First-principles data

crystal  space group  system  theory  result  lab value
PtTe(0001) surface  R-3m, No. 166  sites: 1  RPA, on RPBE's structures  RPA adsorption energy of O 2.19 eV  -
cadmium telluride  -  -  r2SCAN+rVV10  shear modulus μ 14 GPa; elastic modulus 37 GPa  shear modulus 14.2 GPa, Young's modulus 37.3 GPa
Na₂NiSnO₄(111) surface  P2/m, No. 10  -  r2SCAN+U  ionization energy 4.8 eV  -
WRu₇(0001) surface  P-6m2, No. 187  -  PET-MAD  MLIP molecular adsorption energy of H₂ (MLIP-relaxed structures) -0.09 eV  -